DFT results

Formula	Symmetry	Method	Result
Ti2NiPtGe2	Pm	hybrid DFT (HSE06)	calculated band gap E_g 0.8 eV
RbCs5H6	C2/m	hybrid DFT (HSE06)	calculated band gap E_g 3.3 eV
MgTmNaCl6	P-31c	r2SCAN+rVV10	heat of formation -2.4 eV per atom
FeDy6Te2	P-62m	r2SCAN+rVV10	ε_2^inter(0.5 eV) 71; ε_2^inter(0.75 eV) 42; ε_2^inter(1 eV) 32; ε_2^inter(1.25 eV) 24; ε_2^inter(1.5 eV) 22; ε_2^inter(2 eV) 15
NpNaK2F6	P21/c	r2SCAN+U	n(F 2p) per atom summed over filled states 5.6; centroid of the occupied F 2p PDOS (E_VBM = 0) -5.67 eV
C19H13BF2N2O2	Cc	r2SCAN+rVV10	n(C 2p) per atom summed over filled states 2.7; centroid of the occupied C 2p PDOS (E_VBM = 0) -5.08 eV; n(H 1s) per atom summed over filled states 0.7; centroid of the occupied H 1s PDOS (E_VBM = 0) -6.02 eV; n(B 2p) per atom summed over filled states 1.0; centroid of the occupied B 2p PDOS (E_VBM = 0) -7.45 eV
Ni8SbP2	C2/m	DFT (r2SCAN)	absorption cross section per unit volume of a small sphere in water from 400 to 700 nm 18 μm²/μm³; absorption cross section per unit volume of a small sphere in water from 700 to 1350 nm 6.0 μm²/μm³
AlZn8Cu6	R-3	DFT (r2SCAN)	ε_2^inter(0.5 eV) 57; ε_2^inter(0.75 eV) 23; ε_2^inter(1 eV) 9.2; ε_2^inter(1.25 eV) 6.8; ε_2^inter(1.5 eV) 19; ε_2^inter(2 eV) 14
Pt3PdY2Ge4	P-4m2	DFT (r2SCAN)	plasma frequency 4.66 eV; Fermi velocity v_F (rms) 5.53 ×10⁵ m/s; resistivity–mean free path product (ρλ) 13.3 ×10⁻¹⁶ Ω m²; minimum plasma frequency 3.13 eV; highest plasma frequency ω_p in any direction 5.27 eV; ρλ product along the best axis 10.6 ×10⁻¹⁶ Ω m²
UNaBr5	C2/c	r2SCAN+U	distance to the convex hull 47 meV per atom; density ρ 4.28 g cm⁻³
MgSeO3	Pnma	DFT (r2SCAN)	principal EFG component V_zz at the Mg site -0.62 ×10²¹ V/m²; Mg quadrupolar asymmetry parameter η_Q 0.83; absolute value of the nuclear quadrupole coupling constant of magnesium 2.98 MHz; highest nuclear quadrupole resonance frequency of magnesium 0.809 MHz; principal EFG component V_zz at the Se site -36.8 ×10²¹ V/m²; Se quadrupolar asymmetry parameter η_Q 0.02
Co5HfSc2B2	P4/mbm	DFT (r2SCAN)	worst-axis resistivity scaling figure of merit ρ_0 × λ 77.7 ×10⁻¹⁶ Ω m²; transport spin polarisation 23 %
Al2MnI8	C2/m	hybrid DFT (HSE06)	calculated E_g^dir 3.68 eV; calculated band gap with SOC 3.43 eV
CsV3O6(SeO3)2	P63	DFT (r2SCAN)	n(Cs 5p) per atom summed over filled states 6.0; centroid of the occupied Cs 5p PDOS (E_VBM = 0) -5.81 eV; n(V 3d) per atom summed over filled states 2.9; centroid of the occupied V 3d PDOS (E_VBM = 0) -3.18 eV; n(Se 4p) per atom summed over filled states 2.1; centroid of the occupied Se 4p PDOS (E_VBM = 0) -4.83 eV
PtIr7	Fm-3m	DFT (r2SCAN)	average Bader charge of Ir 0.02 e; average Bader charge of Pt -0.11 e
Ga5IrSc6	Cmmm	DFT (r2SCAN)	bulk modulus K 95 GPa
C16H18Br2Sn	P21	r2SCAN+rVV10	distance to the convex hull 138 meV per atom; atomization energy per atom 4.73 eV per atom; density ρ 1.99 g cm⁻³; heat of formation with spin-orbit effects included -0.086 eV per atom
Pd15AlSn4	P4/mmm	DFT (r2SCAN)	L* (CIELAB colour) 85; color coordinate a* -1; CIE 1976 b* coordinate 3; CIELAB chroma C* 3
CeNiP2O8	P-3m1	r2SCAN+U	n(Ce 5d) per atom summed over filled states 1.3; centroid of the occupied Ce 5d PDOS (E_VBM = 0) -3.48 eV; n(Ce 4f) per atom summed over filled states 0.8; centroid of the occupied Ce 4f PDOS (E_VBM = 0) -1.43 eV; n(Ni 3d) per atom summed over filled states 8.1; centroid of the occupied Ni 3d PDOS (E_VBM = 0) -2.11 eV
ZnO2F2	P2/c	r2SCAN+rVV10	stiffness matrix element C44 26.1 GPa; stiffness matrix element C55 4.3 GPa; stiffness matrix element C66 3.1 GPa; stiffness matrix element C15 0.3 GPa; stiffness matrix element C25 -1.6 GPa; stiffness matrix element C35 0.6 GPa
Ta5Nb2	I4/mmm	DFT (r2SCAN)	L* (CIELAB colour) 71; color coordinate a* 7; CIE 1976 b* coordinate -3; CIELAB chroma C* 7
Al2PdLa2	C2/m	DFT (r2SCAN)	average volume of lanthanum atoms by Bader partitioning 25.3 Å³; average volume of palladium atoms by Bader partitioning 28.6 Å³; average volume of aluminum atoms by Bader partitioning 20.9 Å³
Ga3Pt4YLa2	P-4m2	DFT (r2SCAN)	DOS(E_F) (with SOC) 0.58 per eV per atom
LiCr2TiSe6	P-3m1	r2SCAN+rVV10	V/N 20 Å^3/atom